Calculated properties

- tetragonal Ba2Ga3Al4Ge [P-4m2], Cu replacing Ge, 1 out of 4: r2SCAN D(E) averaged from about 0.4 eV below to about 0.4 eV above EF 0.256 states/eV per atom
- monoclinic TaPt2SSe5 [Cm]: BEEF-vdW D(E) averaged from about 0.4 eV below to about 0.4 eV above EF 0.457 states/eV per atom
- orthorhombic CaPtSb [Pnma], Bi replacing Sb, 1 out of 8: r2SCAN+SOC D(E) averaged from about 0.4 eV below to about 0.4 eV above EF 0.369 states/eV per atom
- TaPt2S2Se4 [P3m1], neutral S-on-Se antisite (site 2 of 4), 36-atom cell: HSE06+D3(BJ) D(E) averaged from about 0.4 eV below to about 0.4 eV above EF 0.181 states/eV per atom
- kotulskite (PdTe) [P63/mmc], Nb substituting for Pd, 1 in 16: optB88-vdW D(E) averaged from about 0.4 eV below to about 0.4 eV above EF 0.592 states/eV per atom
- D019 WIr3 [P63/mmc], Co replacing Ir, 1 out of 18: HSE06 D(E) averaged from about 0.4 eV below to about 0.4 eV above EF 0.455 states/eV per atom
- Ti5B3Si2 [C2/m]: HSE06 D(E) averaged from about 0.4 eV below to about 0.4 eV above EF 0.355 states/eV per atom
- cubic CoMg4 [Pm-3m]: mBEEF D(E) averaged from about 0.4 eV below to about 0.4 eV above EF 0.528 states/eV per atom
- half-Heusler ZrNiBi, Cu replacing Ni, 1 out of 8: HSE06 (remark: doubtful: the cell may not be fully relaxed) D(E) averaged from about 0.4 eV below to about 0.4 eV above EF 0.479 states/eV per atom
- monoclinic HfZr3S6 [C2/m], Te replacing S (site 2 of 2), 1 out of 18: r2SCAN (remark: doubtful: the cells may differ in a second way, such as a distortion that only some of them made, so their differences needn't come from the stated change) D(E) averaged from about 0.4 eV below to about 0.4 eV above EF 0.339 states/eV per atom
- Ti2MnIr2CuGa2 [P-4m2], neutral Ir-on-Cu antisite, 32-atom cell: rev-vdW-DF2 D(E) averaged from about 0.4 eV below to about 0.4 eV above EF 0.381 states/eV per atom
- cubic CoGaSn [F-43m], Cu replacing Ga, 1 out of 8: r2SCAN D(E) averaged from about 0.4 eV below to about 0.4 eV above EF 0.666 states/eV per atom